| Formula | Space group | Theory | Result |
|---|---|---|---|
| Ir₂Co₃ | R3̄m | DFT-r2SCAN | resistivity times mean free path along worst axis 10.1 ×10⁻¹⁶ Ω m²; spin polarisation of current 24 % |
| In₂Pd₃IrY₂ | P3m1 | DFT-r2SCAN | resistivity times mean free path along worst axis 20.2 ×10⁻¹⁶ Ω m² |
| Mn₂NbTi₃ | P4/mmm | DFT-r2SCAN | resistivity times mean free path along worst axis 19.7 ×10⁻¹⁶ Ω m²; spin polarisation of current -12 % |
| PdY₂La | Cmcm | DFT-r2SCAN | resistivity times mean free path along worst axis 31.2 ×10⁻¹⁶ Ω m²; spin polarisation of current 9 % |
| Co₄FeHf₅ | P4/mmm | DFT-r2SCAN | resistivity times mean free path along worst axis 16.9 ×10⁻¹⁶ Ω m²; spin polarisation of current 60 % |
| 4H-niobium diselenide | - | r2SCAN+rVV10 | resistivity times mean free path along worst axis 155 ×10⁻¹⁶ Ω m²; spin polarisation of current 6 % |
| TaNb12Pd3 | Pmmm | DFT-r2SCAN | resistivity times mean free path along worst axis 29.4 ×10⁻¹⁶ Ω m² |
| ScGaGe | Cmcm | DFT-r2SCAN | resistivity times mean free path along worst axis 17.9 ×10⁻¹⁶ Ω m² |
| Ca2Pd4SnSi3 | P-4m2 | DFT-r2SCAN | resistivity times mean free path along worst axis 38.4 ×10⁻¹⁶ Ω m² |
| FeSmSb₃ | Pbcm | DFT-r2SCAN | resistivity times mean free path along worst axis 339 ×10⁻¹⁶ Ω m² |
| GaAu₂BaGe | P4/nmm | DFT-r2SCAN | resistivity times mean free path along worst axis 53.9 ×10⁻¹⁶ Ω m² |
| Ir₅Zr₄Y | P4/mmm | DFT-r2SCAN | resistivity times mean free path along worst axis 39.0 ×10⁻¹⁶ Ω m² |
| Ga₂CoV | P4/mmm | DFT-r2SCAN | resistivity times mean free path along worst axis 16.5 ×10⁻¹⁶ Ω m² |
| Ni₁₂TaGe₃ | P4/mmm | DFT-r2SCAN | resistivity times mean free path along worst axis 115 ×10⁻¹⁶ Ω m² |
| Cu₃CaSi₂ | C2/m | DFT-r2SCAN | resistivity times mean free path along worst axis 20.2 ×10⁻¹⁶ Ω m² |
| Ni₇Ge₄ | P6̄m2 | DFT-r2SCAN | resistivity times mean free path along worst axis 16.6 ×10⁻¹⁶ Ω m² |
| SnAuAg | R3̄m | DFT-r2SCAN | resistivity times mean free path along worst axis 23.1 ×10⁻¹⁶ Ω m² |
| AgPdSrSi₂ | I4̄m2 | DFT-r2SCAN | resistivity times mean free path along worst axis 15.2 ×10⁻¹⁶ Ω m² |
| Tc₂Th | P6₃/mmc | DFT-r2SCAN | resistivity times mean free path along worst axis 27.0 ×10⁻¹⁶ Ω m² |
| Ga₂Sc₃Y | Pmc2₁ | DFT-r2SCAN | resistivity times mean free path along worst axis 48.9 ×10⁻¹⁶ Ω m²; spin polarisation of current 36 % |
| MnFeAs4 | P2/m | DFT-r2SCAN | resistivity times mean free path along worst axis 664 ×10⁻¹⁶ Ω m² |
| Ir₉CoTi₂ | P4/mmm | DFT-r2SCAN | resistivity times mean free path along worst axis 12.4 ×10⁻¹⁶ Ω m² |
| ZnPd₂Mg | P4/mmm | DFT-r2SCAN | resistivity times mean free path along worst axis 17.6 ×10⁻¹⁶ Ω m² |
| BiInCoLa₂ | P4/mmm | r2SCAN+rVV10 | resistivity times mean free path along worst axis 26.4 ×10⁻¹⁶ Ω m² |